First-principles data

We ran GGA-PBEsol on WNb (Pm-3m) (at 4 GPa) (remark: without LO-TO splitting) and found that its top zone-centre optical mode is 244 1/cm.

We ran PET-OMat-S (machine-learned potential) on ErVO$_3$ (Pm-3m, #221) and found that its Voigt–Reuss–Hill shear modulus is 56.93 GPa, its Young's modulus (Voigt–Reuss–Hill average) is 154.5 GPa, its elastic modulus C$_{11}$ is 281.9 GPa, its elastic modulus C$_{12}$ is 129.0 GPa, its elastic modulus C$_{44}$ is 46.65 GPa and its VRH Poisson's ratio is 0.357.

When YSc6AlN8 (C2/m) (+1.6% uniaxial strain along [001], other dimensions held) is calculated with GGA-PBE, the strain energy per atom is 3.048 meV/atom and the uniaxial normal stress (compression negative) is 5.340 GPa.

When a sheet of SnCdSe$_2$ (uniaxial ε = +3% along the shortest lattice translation) is calculated with GGA-PBEsol, the m$_e$* is 0.32 mₑ.

When a sheet of HfSeTe (strained +1% along both in-plane axes) is calculated with r²SCAN, the calculated smallest direct gap is 1.069 eV.

We ran rev-vdW-DF2 on InScO$_3$ (P6$_3$/mmc, #194) ((0001) biaxial strain, ε = -0.75%) (remark: doubtful) and found that its harmonic average of the effective mass of holes over crystal directions is 0.723 mₑ.

When CsCl-type CoGa is calculated with GGA-PBE (remark: without LO-TO splitting), the top zone-centre optical mode is 229 1/cm.

When NbWSSe$_3$ (P3m1, #156) is calculated with GFN1-xTB (tight binding) (remark: doubtful: it relaxed to a cell whose proportions differ from the given one's by over 8%), the atomic volume is 17.8 Å³/atom.

When a sheet of SnSb$_2$Te$_4$ is calculated with HSE06@PBE, the E$_{vac}$ − E$_{CBM}$ is 4.13 eV.

We ran GGA-PBEsol on WC-type VN (+1% uniaxial strain parallel to [1-100]) and found that its avg. Fermi velocity v$_F$ is 2.465 10⁵ m/s, its strain energy per atom is 1.470 meV/atom and its uniaxial normal stress (compression negative) is 5.800 GPa.

We ran GGA-PBE on CdZn$_2$S$_3$ (P3m1, #156) and found that its static k value is 9.9.

We ran rSCAN on a sheet of CdCl$_2$ (remark: doubtful) and found that its harmonic average of the effective mass of holes over crystal directions is 1.123 mₑ.

We ran PET-MAD-S 1.6 (machine-learned potential) on ordered Hf$_{0.5}$Zr$_{0.5}$NbN$_2$ (Pmm2, #25) and found that its atomic volume is 11.2 Å³/atom.

When Fe$_2$MnPtNi$_4$ (Pmm2, #25) is calculated with PET-OMat-S (machine-learned potential) (remark: not the ground state; without LO-TO splitting), the top zone-centre optical mode is 271 1/cm.

We ran GGA-PBEsol on MoCu (R-3m, #166) and found that its a is 2.640 Å, its c is 13.53 Å, its mass density is 9.728 g cm⁻³ and its mean nearest-neighbour distance is 2.640 Å.

We ran optB88-vdW on HfZr$_2$SnO$_8$ (I-42m, #121) and found that its m$_e$* is 0.81 mₑ.

We ran GFN1-xTB (tight binding) on ordered Hf$_{0.25}$Ti$_{0.75}$O$_2$ (Cm, #8) ((010) biaxial strain, ε = +1.2%) (remark: doubtful) and found that its harmonic average of the effective mass of holes over crystal directions is 3.271 mₑ.

When MgS (P6$_3$mc, #186) ((0001) biaxial strain, ε = -1.2%) is calculated with PET-OMAD-S+D3(BJ) (machine-learned potential), the strain energy per atom is 1.714 meV/atom and the average in-plane stress (σ$_{xx}$ + σ$_{yy}$)/2 (tensile > 0) is -1.099 GPa.

When Y$_3$Al$_2$ (P4$_2$/mnm, #136) (+1.2% uniaxial strain parallel to [001]) is calculated with GGA-PBE, the electronic DOS in a window of about ±0.4 eV centered on the Fermi energy is 1.187 states/eV per atom, the strain energy per atom is 0.694 meV/atom and the uniaxial normal stress (compression negative) is 0.789 GPa.

We ran GGA-PBE on CoPtPd$_2$Si$_4$ (Pm, #6) (+1.5% uniaxial strain parallel to [001]) and found that its electronic DOS in a window of about ±0.2 eV centered on the Fermi energy is 0.274 states/eV per atom, its strain energy per atom is 1.673 meV/atom and its uniaxial normal stress (compression negative) is 2.454 GPa.

When YLuAl₂O₆ (P3̄m1) is calculated with GGA-PBE, the atomic volume is 11.8 Å³/atom.

When MgZn3O4 (I-42m) (+1.5% biaxial strain in the (100) plane) is calculated with r²SCAN, the atomic volume is 11.9 Å³/atom.

When ordered Hf$_{0.5}$Ti$_{0.5}$Si (P2$_1$/m, #11) is calculated with r²SCAN, the shortest Hf–neighbor distance in the first coordination shell is 2.646 Å and the distance from hafnium to the furthest atom in its first coordination sphere is 2.819 Å.

When ordered Hf$_{0.75}$Zr$_{0.25}$O$_2$ (P2/m, #10) (external pressure of 3 GPa) is calculated with GGA-PBE, the atomic volume is 12.6 Å³/atom.